Simulation summary

r2SCAN+U gives Li2InVF6 [P1] a magnetic moment per atom of 0.20 μB/atom.